Calculated properties

Bi2InS4 (Pbam)
functional: hybrid DFT (HSE06)
calculated band-gap energy: 0.00 eV